tetragonal TiAlN2 (titanium aluminum nitride) (I4_1/amd), Pt atom occupying a Ti lattice site, an ordered alloy
functional: r2SCAN meta-GGA
remark: not checked against measurements
Pt impurity formation energy, referenced to bulk Pt and bulk Ti: 6.89 eV

gas-phase ion-pair formation e⁻ + (CH2SiCl2)2 → C2H4Cl3Si2⁺ (SMILES Cl[Si]1C[Si](Cl)(Cl)C1) (rearranged) + Cl⁻ + e⁻, parent molecule: 1,1,3,3-tetrachloro-1,3-disilacyclobutane
functional: r²SCAN-D4//ωB97X-D3(BJ)
remark: not checked against measurements
thermochemical threshold at 0 K: 8.34 eV

N/Al3Ti(110) adlayer system with atomic N on the Al termination, 1.4 nm² cell
functional: r²SCAN+rVV10//rev-vdW-DF2
remark: not checked against measurements; the surface itself rearranges; lies above a mixture of thinner and denser layers in rev-vdW-DF2
E_form per adsorbate (mean, 6.4 nm⁻², N2(g) reference): -1.45 eV
E_form per adsorbate (mean, 8.6 nm⁻², N2(g) reference): -1.54 eV

Pt(001)/P4mm-BaTiO3(001)/Pt(001) junction in short circuit, 17 cation planes thick, ending in TiO2, at -2% biaxial strain, fcc Pt strained to fit the film, abrupt single-domain model, planes counted from the interface that the polarization points away from
functional: r²SCAN+rVV10
remark: not checked against measurements
g(EF) for cation layer 7: 2.8e-05 per eV per cation
g(EF) for cation layer 8: 1.6e-06 per eV per cation
g(EF) for cation layer 9: 0.00019 per eV per cation
g(EF) for cation layer 10: 2.1e-05 per eV per cation
g(EF) for cation layer 11: 0.0032 per eV per cation
g(EF) for cation layer 12: 0.00024 per eV per cation

bare W(110), reaction APTES → Si(OEt)2(C3H8N)* + OEt* (APTES = (3-aminopropyl)triethoxysilane), 1.13 nm² cell, gas at 10 Pa
functional: transition-state theory on rev-vdW-DF2//r²SCAN+rVV10
remark: this method missed its lab check on sticking probabilities
log10 of the rate constant of the reverse reaction in s⁻¹ at 250 °C: 3.1
log10 of the reaction probability per surface collision at 250 °C: 0.0

Σ3 CSL asymmetric tilt boundary in bcc Mo (GB planes (55-4) and (-1-18), rotation axis [1-10])
functional: r2SCAN meta-GGA
min. Mo-Mo interatomic distance, d_min: 2.49 Å

the gas-phase dissociative electron attachment e⁻ + SiH(CF3) → SiH⁻ + CF3
functional: ωB97M-V//ωB97X-D3(BJ)
remark: not checked against measurements
thermochemical threshold at 0 K: 2.01 eV

scission of chemisorbed CH2C(CH)CH into adsorbed CH2C(C)CH and adsorbed H on CsCl-type RuSi(110) with Ru/Si termination
functional: rev-vdW-DF2
remark: this method missed its lab check
intrinsic activation energy of the surface step, from the adsorbed reactant: 0.56 eV

electron-impact dissociative attachment of WF2 gas forming WF and F⁻
functional: PBE0-D3(BJ)//ωB97X-D3(BJ)
remark: not checked against measurements; a ground state's spin is unsure
thermochemical threshold at 0 K: 2.80 eV

gas-phase reaction Ru(C2H5)Cp(CO) + Si(OH)(CH3)(OSiH3)2 → RuH(OSi(CH3)(OSiH3)2)(C2H5)Cp(CO), second reactant: a molecular model of a silanol beside a methyl; surface modeled: a low-k organosilicate
functional: ωB97M-V//ωB97X-D3(BJ)
remark: not checked against measurements
enthalpy of activation at 298 K (singlet pathway, from separated reactants): 76.7 kJ mol⁻¹

solid Ga(iPr-amd)3, molecular crystal, space group R3, 1 formula unit per primitive cell, hypothetical packing copied from the In analogue, an ordered model of a disordered crystal
functional: rev-vdW-DF2
remark: this method missed its lab check on differences between like compounds
vibrational zero-point energy of the vapour relative to the solid: -3.5 kJ mol⁻¹

beta-Si3N4, P atom occupying a N lattice site, charge 0, C1 but nearly Cs symmetry, atom: the defect's P, with 3 Si as neighbours
functional: HSE06 at r²SCAN's lattice
largest wavenumber from the one-atom partial Hessian (rest of the lattice frozen): 570 cm⁻¹

one Ta atom filling a single Al vacancy 2.2 Å beneath the Al/Ir-terminated (110) facet of IrAl
functional: r²SCAN+rVV10 on rescaled rev-vdW-DF2 geometries
remark: the same calculation in rev-vdW-DF2 missed its lab check on pure metals
substitutional formation energy E_form (Ta supplied by solid tantalum, Al removed to solid aluminum): 0.75 eV
E_segr from a like site at 4.4 Å depth to this site (negative if exothermic): -0.73 eV

second transition state in the aqueous cleavage of the Si-O bond of Si(NH2)3-OSiH3 (a cluster model of silicon oxynitride) by water, 3 further explicit waters, in pure water, associative path; at this point: 2 H transfers
functional: ωB97M-V/SMD//B3LYP-D4
Si–O(leaving group) Wiberg bond index: 0.59
IAO charge on the central Si atom: 1.76 e
intrinsic atomic orbital (IAO) charge of the departing oxygen: -1.04 e

organosilica glass (SiCOH) with equimolar CH3 and Si (model composition Si22C22O33H66), one CO molecule, at one cell's lowest site, centred 2.07 Å from the nearest atom of the undisturbed glass, closest contact O to H 2.52 Å
functional: r²SCAN on r²SCAN+rVV10 geometries
remark: not checked against measurements; the glass is a bond-switching model
gas insertion energy E_ins (w.r.t. the free gas, negative for binding): 0.01 eV

reaction Ir(EtCp)(cod)* → Ir(cyclo[CCH2CH2CHCHCH2CH2CH])(EtCp)* + H* on Ir(111) precovered with 5.0 O per nm², 1.61 nm² cell, cod: 1,5-cyclooctadiene
functional: optB88-vdW//rev-vdW-DF2
remark: the same calculation in rev-vdW-DF2 missed its lab check on clean surfaces' barriers; the barrier may be too high, as the path starts above the reactants' lowest state
intrinsic activation energy of the surface step, from the adsorbed reactant: 1.01 eV
TS energy shift, covered minus clean surface, gas-referenced: 0.22 eV

the aqueous cleavage of the Si-H bond of SiH(SiH3)2-H (a cluster model of silicon) by OH⁻ with N(CH3)4⁺, 3 further explicit waters, etchant at 1 mol/L, its parts already together, associative path
functional: ωB97M-V/SMD//B3LYP-D4
remark: this method missed its lab check; the change with temperature is unreliable; rough, as its top isn't a saddle
ΔG‡(80 °C, largest rise from reactants or any earlier minimum): 71.8 kJ mol⁻¹
log₁₀(k_TST/s⁻¹) per bond (80 °C, [preassociated etchant] = 1 M): 2.2

isolated neutral Mg–I atom pair, lowest electronic state found, relative to the separate atoms
functional: scalar-relativistic PBE0
remark: not checked against measurements
interaction energy ΔE_int at 1.1 Å: 74.94 eV
interaction energy ΔE_int at 1.2 Å: 51.68 eV
interaction energy ΔE_int at 1.3 Å: 36.21 eV
interaction energy ΔE_int at 1.4 Å: 25.36 eV
interaction energy ΔE_int at 1.5 Å: 17.46 eV
interaction energy ΔE_int at 1.6 Å: 11.62 eV

wurtzite AlN with Sr on 8.33% of the cation sites and Ti on 8.33% of the cation sites, stress-free, one quasi-random Al40Sr4Ti4N48 cell
functional: r²SCAN+rVV10
√(C33^D/ρ): 9.53 km s⁻¹

amorphous InGaZnO4 with a low mass density of 5.24 g cm⁻³, In atom (bonded to 5 O; 3.61 Å from the defect) at interstitial H (charge -1; as a hydroxyl; nearest metals Zn at 2.5 Å, In at 2.5 Å, In at 2.6 Å, Zn at 2.6 Å and In at 3.6 Å)
functional: r2SCAN meta-GGA
remark: not checked against measurements; a learned potential made the glass; metals trap two of the electrons, and in HSE06 such forms are almost never as stable as charge +1; includes a lasting rearrangement of the glass; without the cell's charged background, about 0.2 eV higher per unit of positive charge; with the core hole its sign may differ
ΔEB(In 1s, initial state) with respect to the pristine-film In average: 0.14 eV
initial-state chemical shift of the In 1s XPS binding energy from the same atom's defect-free value: 0.12 eV

gas-phase reaction GeH3(NEt2) → GeH3(NHEt) + C2H4
functional: transition-state theory on CCSD(T)//PBE0-D3(BJ)
remark: not checked against measurements
lg(k∞/s⁻¹) at T = 200 °C: -16.5
lg(k∞/s⁻¹) at T = 300 °C: -11.3
lg(k∞/s⁻¹) at T = 400 °C: -7.6

cation-codoped polar orthorhombic ZrO2 containing Y (3.12% of cation sites) and Nb (3.12% of cation sites), stress-free, one quasi-random Zr30YNbO64 cell, single domain, axis 1 the long one and 3 along the polarization as counted from fluorite
functional: DFT-LDA
remark: not checked against measurements
piezoelectric coefficient d33: -3.6 pm/V
piezoelectric coefficient d31: -1.0 pm/V
piezoelectric coefficient d32: -2.8 pm/V
piezoelectric coefficient d15: -2.1 pm/V
piezoelectric coefficient d24: 9.3 pm/V
d33,f piezo coefficient of a clamped thin film (c-axis direction): -4.90 pm/V

Cl segregated at the Σ5 (310)[001] symmetric tilt grain boundary in fcc Rh, one solute atom per 0.91 nm²
functional: r2SCAN meta-GGA
remark: only its sign was checked against measurements
change in Griffith work of interfacial separation per solute atom (Rice-Wang, negative if embrittling), solute at the energetically preferred site on either fracture surface: -3.84 eV
ΔW_sep (solute at its lowest-energy fracture-surface site): -0.67 J/m²

T-phase (P42/nmc) HfO2 (100) film with 8 layers of metal ions and vacuum on both sides, indexed on a 3.6 × 3.6 × 5.2 Å cell, bare
functional: one-shot HSE06 on r²SCAN+rVV10 orbitals and geometries
remark: not checked against measurements
bulk energy difference ΔE, parent phase minus monoclinic (P21/c) phase: 155.5 meV per cation

α-BeO, complex of a F atom occupying an O lattice site and H in an interstitial position, in its lowest form at each charge
functional: DD-r²SCAN
remark: the pair may not be bound; not checked against measurements
(+2/0) transition level above the valence band: 5.55 eV
pressure dependence of the (+2/0) level above EV, d(ET − EV)/dP: 2 meV/GPa
pressure dependence of the (+2/0) level depth below EC, d(EC − ET)/dP: 49 meV/GPa

Si on the Sc sublattice at the Σ3 (112)[1-10] symmetric tilt GB of Cu3Au-structured Al3Sc, one solute atom per 1.64 nm²
functional: r2SCAN meta-GGA
remark: not checked against measurements
energy change on moving the solute from a substitutional site in bulk Al3Sc to the most stable segregation site: -2.17 eV

am-SiO2 with a surface OH concentration of 4.1 per nm², C atom (in a molecule with no bond to the surface; bonded to 2 O and C) of intact adsorbed EtCOOH, coverage 0.69 per nm²
functional: HSE06 ΔSCF on r²SCAN+rVV10 geometries
remark: its lab check passed, but had no case like this; one small patch, and a learned potential made the glass; the surface is metastable, as it has a lower form
C 1s binding energy (referenced to the vacuum level of the adsorbate-free surface, calibrated to one measured line): 294.81 eV

isolated neutral Ge–Cd atom pair, lowest electronic state found, spin-unrestricted
functional: scalar-relativistic r²SCAN
remark: the basis may hold a barely bound electron too tightly; spin-contaminated, so the true ground state's may differ
twice the total spin projection (2S_z) at 0.35 Å: 0.00

amorphous HfSiO4, one Ne atom, at one cell's lowest site, centred 3.07 Å from the nearest atom of the undisturbed glass, closest contact Ne to O 3.09 Å
functional: r²SCAN on r²SCAN+rVV10 geometries
remark: not checked against measurements; a learned potential made the glass
gas insertion energy E_ins (w.r.t. the free gas, negative for binding): -0.08 eV

gas-phase dissociative ionization e⁻ + AlF3(PMe3) → AlF3 + PMe3⁺ + 2 e⁻
functional: r²SCAN-D4//ωB97X-D3(BJ)
remark: not checked against measurements
thermochemical threshold at 0 K: 9.11 eV

Al_Sn in free-standing monolayer 1T-SnSe2
functional: dielectric-dependent range-separated hybrid r²SCAN
remark: a charge is only barely stable
thermodynamically stable charge state with the Fermi level at mid-gap: -1 e
upper limit of the stable charge-state range: 2 e
lowest stable charge state: -1 e

rutile TiO2 supercell (8 formula units) with 1 B substituting for Ti and 1 F for O, lowest arrangement found, stress-free, space group P1, the ideal rutile cell's axes a ≤ b, single domain at 0 K and fixed strain
functional: DFT (PBEsol)
remark: the same calculation in r2SCAN+rVV10 missed its lab check; the cell is polar, so this may be a frozen ferroelectric's response; undoped rutile TiO2 comes out much too soft
b-axis relative permittivity between −1 and +1 MV/cm: 93.1
induced polarization ΔPb at 1 MV/cm (E ∥ b, polarity with the weaker response): 7.88 μC/cm2
Wst (1 MV/cm, E ∥ b, stiffer sense): 3.80 J/cm³
field-induced polarization at 1 MV/cm along b in the softer sense: 8.43 μC/cm2
dielectric energy density at 1 MV/cm applied in the more easily polarised sense of the b axis: 4.16 J/cm³